formula  theory  nearest-neighbour C_ads–Ir_surf distance [Å]  nearest-neighbour N_ads–Ir_surf distance [Å]  adsorbate C–N bond length [Å]
CH3N(CH)CH3 on the (111) surface of iridium  rev-vdW-DF2  2.08  2.17  1.49